Calculated properties

Task: estimate the r2SCAN meta-GGA result for carbon incorporated on the oxygen sublattice in m-HfO₂ (Wyckoff position 4e, coordinated by 3 Hf and 1 O at an average distance of 2.19 Å) (remark: the spin is unsure).
Answer: number of unpaired electrons (q = -2) 0.0

Task: estimate the r2SCAN meta-GGA result for copper at an interstitial site in c-BN (remark: the spin is unsure; a lower state may be missing).
Answer: number of unpaired electrons (q = +2) 1, number of unpaired electrons (q = +1) 0.0, number of unpaired electrons (q = -1) 0.0 and Cu local moment for q = +2 (PAW sphere) 0.47 μB

Q: What does r2SCAN meta-GGA give for nickel at an interstitial site in B1 MgO (remark: a lower state may be missing)?
A: The number of unpaired electrons (q = +3) is 3, the number of unpaired electrons (q = +2) is 2, the number of unpaired electrons (q = +1) is 1, the number of unpaired electrons (q = 0) is 0.0, the Ni local moment for q = +3 (PAW sphere) is 1.66 μB and the Ni local moment for q = +2 (PAW sphere) is 1.42 μB.

Q: What does r2SCAN meta-GGA give for platinum at an interstitial site in B-Ta₂O₅ (remark: the spin is unsure; a lower state may be missing)?
A: The number of unpaired electrons (q = +6) is 2, the number of unpaired electrons (q = +5) is 1, the number of unpaired electrons (q = +4) is 0.0, the number of unpaired electrons (q = +2) is 0.0, the number of unpaired electrons (q = 0) is 0.0 and the Pt local moment for q = +6 (PAW sphere) is 0.47 μB.

Task: estimate the r2SCAN meta-GGA result for La on Zr's site in monoclinic ZrO2 (P21/c).
Answer: number of unpaired electrons (q = +1) 0.0, number of unpaired electrons (q = 0) 1 and number of unpaired electrons (q = -1) 0.0

Task: estimate the r2SCAN+rVV10 result for arsenic incorporated on the indium sublattice in zinc blende InP.
Answer: number of unpaired electrons (q = +2) 0.0, number of unpaired electrons (q = +1) 1, number of unpaired electrons (q = 0) 0.0 and As local moment for q = +1 (PAW sphere) 0.08 μB

Q: What does r2SCAN meta-GGA give for phosphorus incorporated on the tungsten sublattice in monoclinic WO₃ (P2₁/c)?
A: The number of unpaired electrons (q = +3) is 0.0, the number of unpaired electrons (q = +2) is 1, the number of unpaired electrons (q = -1) is 0.0 and the P local moment for q = +2 (PAW sphere) is -0.01 μB.

Q: What does r2SCAN+rVV10 give for B on As's site in In3AlAs4 (P-43m) (an ordered alloy)?
A: The number of unpaired electrons (q = 0) is 0.0, the number of unpaired electrons (q = -1) is 1, the number of unpaired electrons (q = -2) is 0.0 and the B local moment for q = -1 (PAW sphere) is 0.17 μB.